PET-OMAD-S (machine-learned potential) gives monoclinic Mg6TeS2Se3 (C2, monoclinic) a heat of formation of -1.21 eV/atom.